Simulation summary

Task: estimate the DFT-r2SCAN result for Ca2NiSn3 (Cm).
Answer: volume per atom 24.4 A^3/atom

Task: estimate the DFT-r2SCAN result for FeSb3 (Im-3).
Answer: volume per atom 24.3 A^3/atom

Task: estimate the r²SCAN+rVV10 result for KTl2TaCl8 (P-1).
Answer: volume per atom 29.8 A^3/atom

Q: What does DFT-r2SCAN give for LiNi2Si (Fm-3m)?
A: The volume per atom is 10.3 A^3/atom.

Task: estimate the r²SCAN+rVV10 result for Y2AuSb4 (P-4m2).
Answer: volume per atom 26.2 A^3/atom

Task: estimate the DFT-r2SCAN result for Ti3WNi2 (P4/mmm).
Answer: volume per atom 14.3 A^3/atom

Task: estimate the DFT-r2SCAN result for AuAlSn (P4/nmm).
Answer: volume per atom 20.1 A^3/atom

Task: estimate the DFT-r2SCAN result for Y2Ru2Al (Cmce).
Answer: volume per atom 20.0 A^3/atom

Q: What does DFT-r2SCAN give for Ac4FeOS6 (Cm)?
A: The volume per atom is 25.0 A^3/atom.

Task: estimate the DFT-r2SCAN result for Ca3Pt8Ga (R3m).
Answer: volume per atom 18.4 A^3/atom

Q: What does r²SCAN+rVV10 give for Al2S2BrCl (Cm)?
A: The volume per atom is 24.9 A^3/atom.

Task: estimate the r²SCAN+U result for Ba2NdWO6 (C2/m).
Answer: volume per atom 15.7 A^3/atom

Q: What does DFT-r2SCAN give for Ca2Te3O8 (P-1)?
A: The volume per atom is 16.2 A^3/atom.

Task: estimate the DFT-r2SCAN result for Gd3SnO (Pm-3m).
Answer: volume per atom 22.6 A^3/atom

Task: estimate the DFT-r2SCAN result for NdNi2Sb2 (I4/mmm).
Answer: volume per atom 20.1 A^3/atom

Task: estimate the DFT-r2SCAN result for MgFeRh2 (P4/mmm).
Answer: volume per atom 14.1 A^3/atom

Task: estimate the r²SCAN+rVV10 result for Ag2CuRhCl6 (P1).
Answer: volume per atom 20.9 A^3/atom

Q: What does DFT-r2SCAN give for TiW2Mn (F-43m)?
A: The volume per atom is 14.9 A^3/atom.

Task: estimate the DFT-r2SCAN result for Y3Co2Au (P4/mmm).
Answer: volume per atom 20.7 A^3/atom

Q: What does r²SCAN+rVV10 give for BaPdPuSe3 (Cmcm)?
A: The volume per atom is 25.8 A^3/atom.

Task: estimate the r²SCAN+U result for CuNiF4 (P21/c).
Answer: volume per atom 11.2 A^3/atom

Q: What does DFT-r2SCAN give for BaZn3 (Pmmn)?
A: The volume per atom is 24.4 A^3/atom.

Task: estimate the DFT-r2SCAN result for NaLi2USe4 (I4/mmm).
Answer: volume per atom 22.8 A^3/atom

Task: estimate the DFT-r2SCAN result for RbKReH9 (Pnma).
Answer: volume per atom 13.0 A^3/atom